Computed values

With DFT (r2SCAN), we obtain for Ta3RhS6 (P6_322) a mean interband ε2 from 800 to 2500 nm of 16.
Calculations on Al2ZnY3 (P-3m1) with DFT (r2SCAN) yield a mean interband ε2 from 800 to 2500 nm of 16.
Calculations on Au5AgPd4 (P4/mmm) with DFT (r2SCAN) yield a mean interband ε2 from 800 to 2500 nm of 31.
With DFT (r2SCAN), we obtain for ZnNb4C2 (Cmcm) a mean interband ε2 from 800 to 2500 nm of 37.